Calculated properties

Q: What does r2SCAN+rVV10 give for HfSnSe3 (#62)?
A: The principal component of the electric field gradient at the hafnium site is -4.75 ×10²¹ V/m², the EFG asymmetry parameter η at the Hf site is 0.16, the absolute value of the nuclear quadrupole coupling constant of hafnium is 387 MHz, the highest pure quadrupole resonance frequency of hafnium is 82.8 MHz, the principal component of the electric field gradient at the tin site is -10.7 ×10²¹ V/m² and the EFG asymmetry parameter η at the Sn site is 0.53.

Q: What does DFT (r2SCAN) give for K3YTe2O9 (#194)?
A: The principal component of the electric field gradient at the yttrium site is 1.18 ×10²¹ V/m², the EFG asymmetry parameter η at the Y site is 0.00, the principal component of the electric field gradient at the tellurium site is 2.30 ×10²¹ V/m² and the EFG asymmetry parameter η at the Te site is 0.00.

Q: What does DFT (r2SCAN) give for Sc3NiGa3Sn2 (P-62m)?
A: The principal component of the electric field gradient at the scandium site is 0.23 ×10²¹ V/m², the EFG asymmetry parameter η at the Sc site is 0.63, the absolute value of the nuclear quadrupole coupling constant of scandium is 1.23 MHz, the highest pure quadrupole resonance frequency of scandium is 0.253 MHz, the principal component of the electric field gradient at the nickel site is -0.60 ×10²¹ V/m² and the EFG asymmetry parameter η at the Ni site is 0.00.

Q: What does DFT (r2SCAN) give for SrYAu2Ge2 (#164)?
A: The principal component of the electric field gradient at the germanium site is -5.22 ×10²¹ V/m², the EFG asymmetry parameter η at the Ge site is 0.00, the absolute value of the nuclear quadrupole coupling constant of germanium is 24.7 MHz and the highest pure quadrupole resonance frequency of germanium is 4.12 MHz.

Task: estimate the DFT (r2SCAN) result for orthorhombic DyPdAl.
Answer: principal component of the electric field gradient at the palladium site 14.8 ×10²¹ V/m², EFG asymmetry parameter η at the Pd site 0.36, absolute value of the nuclear quadrupole coupling constant of palladium 236 MHz, highest pure quadrupole resonance frequency of palladium 69.1 MHz, principal component of the electric field gradient at the aluminum site -1.19 ×10²¹ V/m² and EFG asymmetry parameter η at the Al site 0.62

Task: estimate the r2SCAN+rVV10 result for K2MnP2S6 (P21/c).
Answer: principal component of the electric field gradient at the potassium site -1.10 ×10²¹ V/m², EFG asymmetry parameter η at the K site 0.31, absolute value of the nuclear quadrupole coupling constant of potassium 1.61 MHz, highest pure quadrupole resonance frequency of potassium 0.816 MHz, principal component of the electric field gradient at the manganese site 1.97 ×10²¹ V/m² and EFG asymmetry parameter η at the Mn site 0.16

Q: What does DFT (r2SCAN) give for BaFe2C2 (#139)?
A: The principal component of the electric field gradient at the carbon site is 1.57 ×10²¹ V/m² and the EFG asymmetry parameter η at the C site is 0.00.

Task: estimate the DFT (r2SCAN) result for Ba2LaAu6 (#191).
Answer: principal component of the electric field gradient at the barium site 3.85 ×10²¹ V/m², EFG asymmetry parameter η at the Ba site 0.00, absolute value of the nuclear quadrupole coupling constant of barium 22.0 MHz, highest pure quadrupole resonance frequency of barium 11.0 MHz, principal component of the electric field gradient at the lanthanum site -3.36 ×10²¹ V/m² and EFG asymmetry parameter η at the La site 0.00

Q: What does DFT (r2SCAN) give for Pt2ZnIn2 (#71)?
A: The principal component of the electric field gradient at the zinc site is 12.2 ×10²¹ V/m², the EFG asymmetry parameter η at the Zn site is 0.71, the absolute value of the nuclear quadrupole coupling constant of zinc is 36.1 MHz, the highest pure quadrupole resonance frequency of zinc is 10.0 MHz, the principal component of the electric field gradient at the indium site is -6.78 ×10²¹ V/m² and the EFG asymmetry parameter η at the In site is 0.41.

Task: estimate the r2SCAN+rVV10 result for Ba3Sn2Sb4 (#12).
Answer: principal component of the electric field gradient at the tin site -8.22 ×10²¹ V/m² and EFG asymmetry parameter η at the Sn site 0.25

Q: What does r2SCAN+rVV10 give for Na2LiBi (#194)?
A: The principal component of the electric field gradient at the sodium site is -0.34 ×10²¹ V/m², the EFG asymmetry parameter η at the Na site is 0.00, the absolute value of the nuclear quadrupole coupling constant of sodium is 0.853 MHz, the highest pure quadrupole resonance frequency of sodium is 0.427 MHz, the principal component of the electric field gradient at the lithium site is 0.20 ×10²¹ V/m² and the EFG asymmetry parameter η at the Li site is 0.00.

Task: estimate the DFT (r2SCAN) result for ZnSn4 (#139).
Answer: principal component of the electric field gradient at the zinc site 0.40 ×10²¹ V/m², EFG asymmetry parameter η at the Zn site 0.10, absolute value of the nuclear quadrupole coupling constant of zinc 1.19 MHz, highest pure quadrupole resonance frequency of zinc 0.356 MHz, principal component of the electric field gradient at the tin site 1.03 ×10²¹ V/m² and EFG asymmetry parameter η at the Sn site 0.58

Q: What does r2SCAN+rVV10 give for CsNaAsCl6 (P312)?
A: The principal component of the electric field gradient at the cesium site is -5.87 ×10²¹ V/m², the EFG asymmetry parameter η at the Cs site is 0.00, the absolute value of the nuclear quadrupole coupling constant of cesium is 0.487 MHz, the highest pure quadrupole resonance frequency of cesium is 0.104 MHz, the principal component of the electric field gradient at the sodium site is 0.43 ×10²¹ V/m² and the EFG asymmetry parameter η at the Na site is 0.00.

Q: What does r2SCAN+rVV10 give for MgMn3Te4 (#115)?
A: The principal component of the electric field gradient at the magnesium site is -0.197 ×10²¹ V/m², the EFG asymmetry parameter η at the Mg site is 0.00, the absolute value of the nuclear quadrupole coupling constant of magnesium is 0.950 MHz and the highest pure quadrupole resonance frequency of magnesium is 0.285 MHz.

Q: What does DFT (r2SCAN) give for CrCmS3 (#62)?
A: The principal component of the electric field gradient at the chromium site is -2.13 ×10²¹ V/m², the EFG asymmetry parameter η at the Cr site is 0.64, the absolute value of the nuclear quadrupole coupling constant of chromium is 7.73 MHz and the highest pure quadrupole resonance frequency of chromium is 4.12 MHz.

Task: estimate the r2SCAN+rVV10 result for antimony pentafluoride (SbF5) (#15).
Answer: principal component of the electric field gradient at the antimony site 33.3 ×10²¹ V/m², EFG asymmetry parameter η at the Sb site 0.01, absolute value of the nuclear quadrupole coupling constant of antimony 438 MHz and highest pure quadrupole resonance frequency of antimony 131 MHz